ωB97M-V//ωB97X-D3(BJ) predicts that gaseous MoF5(hmds) (name: (bis(trimethylsilyl)amido)pentafluoromolybdenum) has a weight of Mo-centered 4d orbitals in the relaxed anion's excess-electron orbital of 67 %, a weight of F-centered 2p orbitals in the relaxed anion's excess-electron orbital of 23 %, a proportion of the additional electron's orbital in the relaxed negative ion not described by the free atoms' occupied shells of 6 % and a r_rms (added-electron orbital, anion at its optimized geometry) of 1.4 Å.